Within RPBE + dilute-defect thermodynamics, Os2Al3 (space group I4/mmm) (Os-rich by 0.2 at.%) (remark: the same calculation in r2SCAN missed its lab check on diffusion in compounds; a lower path may exist; uses lower magnetic states in which it wasn't relaxed) is found to have a total effective activation energy (vacancy formation plus migration) for diffusion perpendicular to the c axis by Os vacancies at 300 °C of 4.64 eV, an effective E_a of diffusion by the divacancy mechanism at 300 °C, basal plane, sum of formation and migration energies of 4.70 eV and an in-plane (basal) effective diffusion activation energy for interstitial Os at 300 °C, sum of formation and migration energies of 5.73 eV.